First-principles data

We ran PBEsol+SOC on Cr2FeIr9 [P-3m1] (remark: doubtful: it includes the strain energy of another functional's geometry) and found that its energy of mixing ΔE_mix (reference states: FeIr3 and CrIr3, both in space group Pm-3m) is -3.492 meV atom⁻¹.